Q: What does r²SCAN give for tetragonal BaLaFeHfO6 (I-4) (remark: not the ground state; doubtful: two programs disagree under PBEsol)?
A: The calculated electronic band gap is 1.43 eV.

Q: What does r²SCAN give for GaAl2PAs2 (Imm2) (-3% biaxial strain in the (100) plane)?
A: The E(ε) − E(0) is 22.25 meV atom⁻¹ and the mean biaxial stress (tension positive) is -5.478 GPa.